| Crystal | System | Theory | Remark | Nuclear quadrupole coupling constant C_Q of ¹⁷O [MHz] | EFG asymmetry parameter η |
|---|---|---|---|---|---|
| InGaZnO4 in the amorphous state | O atom (bonded to 2 In and 1 Ga; 2.68 Å from the defect) at an O vacancy holding one H (charge +1; as H on metal; the missing O was bonded to 1 In, 1 Ga and 1 Zn; nearest metals Ga at 2.0 Å, Zn at 2.0 Å, In at 2.5 Å, Zn at 3.2 Å and In at 3.4 Å) | r2SCAN | such values missed their lab check; a learned potential made the glass | 4.62 | 0.57 |